First-principles data

## NaLiWO4 (I-4), on the lattice of NaLiCrO4
r2SCAN results
electron band mass: 2.14 mₑ

## tetragonal Ge1 Sr1 Te2 (P4/mmm, No. 123)
r2SCAN results
remark: doubtful: the result may have an error that comes from the set-up or the analysis
electron band mass: 0.13 mₑ

## cubic Ca1 Ge1 S2 (Fd-3m, No. 227)
vdW-DF3-opt2 results
electron band mass: 0.34 mₑ

## Cs2SnCl2At2 (I4/mmm), at 1 GPa
HSE06 results
electron band mass: 0.27 mₑ

## C4MnNS5 (C2/c)
rVV10 results
electron band mass: 2.04 mₑ

## trigonal ordered AgCl0.5I0.5 (P3m1, No. 156)
LDA results
electron band mass: 0.21 mₑ

## BiSbTe2O7 (C2/m)
r2SCAN results
electron band mass: 0.76 mₑ

## orthorhombic O4 Si1 Ti1 (Cmmm, No. 65)
WC results
electron band mass: 0.83 mₑ

## tetragonal Nb1 O4 Rb3 (I-42m, No. 121), +1.5% biaxial strain in the (100) plane
vdW-DF-C09 results
electron band mass: 0.56 mₑ

## tetragonal Cd1 Ge1 Se4 Zn1 (I-4, No. 82)
PBEsol results
electron band mass: 0.11 mₑ

## La3Y2LuO9 (P3m1), -2.25% biaxial strain in the (10-10) plane
r2SCAN results
electron band mass: 2.00 mₑ

## LiNbO3-type MgTiO3 (R3c)
PBEsol+U results
electron band mass: 1.81 mₑ